First-principles data

At the ωB97M-V//ωB97X-D3(BJ) level, the gas-phase ion-pair formation e⁻ + Rh(SiH3)(CO)2 → Rh(CO)2⁻ + SiH3⁺ + e⁻ (remark: not checked against measurements) shows a thermochemical threshold Eth(0 K) of 9.07 eV.
According to a collision-limit estimate on r2SCAN-D4//PBE0-D3(BJ), the gas-phase reaction SeH(SH) → SeH + SH (remark: not checked against measurements) has a log₁₀ of the upper-bound high-pressure-limit rate coefficient in s⁻¹ at 200 °C of -9.3, a log₁₀ of the upper-bound high-pressure-limit rate coefficient in s⁻¹ at 300 °C of -4.9 and a log₁₀ of the upper-bound high-pressure-limit rate coefficient in s⁻¹ at 400 °C of -1.7.
At the r2SCAN+rVV10 level, monoclinic (P21/c) HfO2 (clamped to the polar phase's (011) plane at 0% biaxial strain, in its own lowest orientation) shows an effective coordination number (ECN) of Hf of 6.3, a mean bond distance of Hf to its bonded neighbours of 2.134 Å, an effective coordination number (ECN) of O of 3.2 and a mean bond distance of O to its bonded neighbours of 2.137 Å.
At the LAK on r2SCAN geometries level, a Zn atom (bonded to 3 O at 1.86 to 1.92 Å) in amorphous In-Ga-Zn-O (In:Ga:Zn = 2:1:1) (melt-quench model no. 7, without defects) (remark: such values missed their lab check; a learned potential made the glass) shows a C_Q(⁶⁷Zn) of 52.3 MHz.
According to TASK, a stack of HfO2 on Si(001) (interface 1, the upper (001) face of Si against HfO2) (remark: one small model of the interface; the same calculation in HSE06 missed its lab check) has a ΔEv (Si VBM − a-HfO2 VBM) of 1.90 eV and an electron barrier height from the Si CBM to the amorphous HfO2 CBM of 2.41 eV.
At the r2SCAN level, an In atom (bonded to 6 O; 3.95 Å from the defect) at an O vacancy (charge +2; the missing O was bonded to 3 In and 1 Zn; nearest metals In at 2.1 Å, In at 2.2 Å, Zn at 2.4 Å, In at 2.8 Å and Zn at 3.5 Å) in amorphous In-Ga-Zn oxide (In:Ga:Zn = 1:1:2) (remark: such values missed their lab check, which had only other elements; a learned potential made the glass; includes a lasting rearrangement of the glass) shows a ¹¹⁵In quadrupole coupling C_Q (eQV_zz/h) of -63 MHz and a ηQ of 0.49.
At the LAK on r2SCAN geometries level, an In atom (neighbours O at 2.13, 2.14, 2.16, 2.23 and 2.23 Å; nearest metal Zn at 3.09 Å; 2.7 Å from the defect) at an O vacancy (charge +1; the missing O was bonded to 4 In; nearest metals In at 2.2 Å, In at 2.3 Å, In at 2.4 Å and In at 2.7 Å) in amorphous In-Ga-Zn-O (In:Ga:Zn = 10:1:1) (remark: not checked against measurements; a learned potential made the glass; it may ionize in a larger cell; the isotropic part lacks core polarization; this form is never the stable one in HSE06) shows an A_iso(¹¹⁵In) of 226 MHz, a weakest principal hyperfine coupling to the indium-115 nucleus of 225 MHz, a principal hyperfine parameter Aii of ¹¹⁵In (second largest in magnitude) of 225 MHz and a strongest principal hyperfine coupling to the indium-115 nucleus of 228 MHz.
At the r2SCAN+rVV10 level, the reaction HfCp(NMe2)3 → C11H22HfN3* + H* (by C-H scission; HfCp(NMe2)3 = (cyclopentadienyl)tris(dimethylamido)hafnium) at a full inhibitor layer of CF3COOH (bound by CF3COOH → C2O2F3* + ½ H2; 6.1 per nm²), less one molecule per cell, on bare (111) face of copper (lateral cell area: 1.48 nm²) (remark: not checked against measurements; an unconfirmed saddle; the adsorbed precursor is ionized, so this holds only at about one per cell; the inhibitors move aside, over an unknown barrier) shows a surface reaction barrier starting from the adsorbed state of 0.88 eV.
According to LAK on r2SCAN geometries, an O atom (bonded to 2 In and 1 Zn; to 3 In and 1 Zn without the defect; 2.68 Å from the defect) at interstitial H (charge -1; as H on metal; nearest metals In at 1.8 Å, In at 1.9 Å, Zn at 2.8 Å, Zn at 3.0 Å and Zn at 3.3 Å) in a-InGaZnO4 at a low density of 5.24 g/cm³ (remark: such values missed their lab check; a learned potential made the glass; usually not the lowest form at this charge; includes a lasting rearrangement of the glass) has a nuclear quadrupole coupling constant C_Q of ¹⁷O of 2.50 MHz.
At the ωB97X-D3(BJ) level, gaseous HfCpH2 (name: (cyclopentadienyl)dihydridohafnium) shows an angle subtended at Hf by two H atoms of 118 degrees.
According to DD-RSH-CAM, H on N's site in beta-Si3N4 [P63/m] (on the 2c site with 3 Si neighbours at a mean 1.73 Å) has a r_min(H–Si), charge state q = +2 of 1.77 Å, a H displacement from the ideal lattice site, charge state +2 of 0.32 Å, a r_min(H–Si), charge state q = 0 of 1.42 Å, a H displacement from the ideal lattice site, charge state 0 of 0.71 Å, a r_min(H–Si), charge state q = -2 of 1.57 Å and a H displacement from the ideal lattice site, charge state -2 of 1.25 Å.
According to r2SCAN+rVV10, the reaction Mg-O + HF → Mg-F + H-O of one molecule with one Mg-O bond in amorphous MgSiO3 (at one 2.02 Å bond picked for a low product, with the attacked Mg bonded to 5 O, and the leaving O to 1 Si and 2 Mg at angles of 91° and 137° to the bond, in the product) (remark: a learned potential made the glass; other bonds change too) has a d(Mg–O) between the attacked and leaving atoms of 3.50 Å, a Mg–F_mol distance at the attacked Mg of 1.89 Å, a F–H distance (F from the molecule, H the transferred atom) of 5.28 Å and a distance d(O–H) between the leaving and transferred atoms of 0.99 Å.
At the ωB97X-D3(BJ) level, gaseous CH2BrI⁻ (doublet, in loosely held pieces, anion of: bromoiodomethane) shows a zero-point energy of 0.621 eV and a highest harmonic vibrational frequency of 3364 cm⁻¹.
At the DD-PBE0 on HSE06 geometries level, P on N's site next to interstitial F in wurtzite GaN [P63mc] (charge 0, spin 1/2, about Cs symmetry, nucleus: Ga with 3 N at 1.94 Å and 1 P at 2.25 Å, 2.25 Å from the atom with the most spin, mean of 2 alike) (remark: this charge is never the stable one) shows a nuclear quadrupole coupling constant (NQCC) of gallium-69 of 9.48 MHz and a spin-up minus spin-down electron count in the atom's Voronoi cell of 0.006 electrons.
According to PBEsol on r2SCAN geometries, vacancy-mediated migration of Ni in orthorhombic molybdenum mononitride [#62] (Mo-site substitution plus Mo vacancy, b < c < a cell convention) (remark: not checked against measurements; the perfect host can distort, which makes this less sure) has a solute–vacancy binding energy (positive = attractive) of 0.37 eV.
According to r2SCAN + T-matrix and Boltzmann transport, C on Ga's site in zinc-blende GaAs [F-43m] (charge -1, no free-carrier scattering) (remark: this method missed its lab check on dopants that give free carriers; the defect's scattering is probably a little low) has a κ_lat(300 K) at a defect concentration of 1×10¹⁷ cm⁻³ of 42.5 W/(m K), a κL at 300 K with 1 × 10¹⁸ defects/cm³ of 42.0 W/(m K), a phonon thermal conductivity at 300 K and a defect density of 1 × 10¹⁹ cm⁻³ of 37.5 W/(m K), a κL at 300 K with 1 × 10²⁰ defects/cm³ of 21.6 W/(m K) and a phonon thermal conductivity at 300 K and a defect density of 1 × 10²¹ cm⁻³ of 7.52 W/(m K).
According to optB88-vdW//rev-vdW-DF2, CH3 overlayer on Rh(111) (simulation cell of 1.01 nm² in the surface plane) has an integral adsorption energy per adsorbate at 1.0 nm⁻² (negative if bound) of -1.99 eV, an integral adsorption energy per adsorbate at 3.0 nm⁻² (negative if bound) of -1.95 eV, an integral adsorption energy per adsorbate at 6.0 nm⁻² (negative if bound) of -1.98 eV, an integral adsorption energy per adsorbate at 7.0 nm⁻² (negative if bound) of -1.96 eV, an integral adsorption energy per adsorbate at 7.9 nm⁻² (negative if bound) of -1.95 eV and an integral adsorption energy per adsorbate at 8.9 nm⁻² (negative if bound) of -1.88 eV.
According to rev-vdW-DF2, SiIN(C(CH3)(NCH3))(CH3)* → SiN(C(CH3)(NCH3))(CH3)* + I* on the Si-terminated NiSi2(111) surface has a transition-state Si–I bond length for the bond being broken of 2.88 Å, a magnitude of the imaginary vibrational wavenumber at the saddle point, slab kept rigid of 44 cm⁻¹, a net Bader charge on the adsorbate in the activated complex of -0.43 e and a zero-point vibrational energy correction to the forward reaction barrier of -0.01 eV.
At the r2SCAN on HSE06 geometries level, the Si-vacancy pair (Si_Al–V_O) in α-alumina [#167] (charge 0, spin 1/2, about C1 symmetry, nucleus: Al with 5 O at 1.87 to 2.05 Å, 3.11 Å from the atom with the most spin) (remark: this charge is never the stable one; the isotropic part lacks core polarization) shows a ²⁷Al isotropic hyperfine coupling constant of 489 MHz and a ²⁷Al dipolar hyperfine coupling b (A∥ = a_iso + 2b) of 19.4 MHz.
At the DD-RSH-CAM level, S substituting for Se (S_Se) in α-germanium selenide shows a r_min(S–Ge), charge state q = 0 of 2.41 Å and a S displacement from the ideal lattice site, charge state 0 of 0.09 Å.
According to r2SCAN+rVV10, the etch step *ZrF5 + HF(g) → *ZrF5-F + H (on 1 O) (HF splitting its H-F bond) on fluorinated monoclinic ZrO2(-111), with 18.0 F per nm² (periodic slab with a lateral area of 1.33 nm²) (remark: not checked against measurements; the surface is metastable, as it has a lower form) has an E_ads = E(surface + reactant) − E(surface) − E(reactant) of -0.79 eV.
According to r2SCAN+rVV10, epitaxial Ir strained to the in-plane lattice of Ag(110) (3 ML) (remark: two layers have merged into one denser, buckled layer) has a workfunction of 5.36 eV, a shortest distance between the first layer and substrate Ag atoms of 2.79 Å, a net atomic charge from Bader analysis, per first-layer atom of -0.12 e, an absolute value of the Hirshfeld-projected spin moment per atom, top layer of 0.00 μB and a first moment of the top layer's d-projected DOS relative to EF of -2.50 eV.
According to ωB97M-V//r2SCAN+rVV10, the reaction Si2H6(g) + Cl* → SiH3* + SiH3Cl(g) (exchange with a surface group; the two bonds swap partners) at a surface Si atom on Cl-terminated Si(001)-(2×1) (2.36 nm² slab cell) (remark: not checked against measurements; includes a rearrangement after desorption) has an overall energy barrier including desorption (largest rise from any state to a later one) of 2.37 eV.
At the transition-state theory on optB88-vdW//r2SCAN+rVV10 level, the reaction Ta(NMe2)5 → Ta(NMe2)4* + NMe2* (Ta(NMe2)5 = pentakis(dimethylamido)tantalum) at a full inhibitor layer of bis(dimethylamino)dimethylsilane (bound by SiMe2(NMe2)2 → SiC6H17N2* + ½ H2; 1.9 per nm²), less one molecule per cell, on bare (0001) face of ruthenium (10 Pa gas pressure, 1.57 nm² cell) (remark: not checked against measurements; an unconfirmed saddle; the inhibitors move aside, over an unknown barrier; with estimated vibrations) shows a log10(k/s⁻¹) from the adsorbed state at 250 °C of -3.5.